Crystal & Space group & System & Theory & Result \\
\hline
trigonal Ti$_{2}$AgAl$_{3}$ (11$\bar{2}$0) surface & No. 156 & 5.8 Å slab & DFT-PBEsol & γ$_{surf}$ 1.44 J m-2 \\
In5P3Sb2 & Imm2 & - & DFT-PBEsol & formation energy per atom -0.12 eV/atom \\
rhombohedral Ba$_{3}$InO & No. 166 & point defect Pb$_{\mathrm{In}}$, 1-in-7 replacement & DFT-r2SCAN & electronic density of states near the Fermi level (within about 0.4 eV) 0.693 states/eV per atom \\
tetragonal LaZnPO (101) surface & No. 129 & 3.6 Å slab & DFT-PBEsol & E$_{vac}$ − E$_{CBM}$ 2.19 eV \\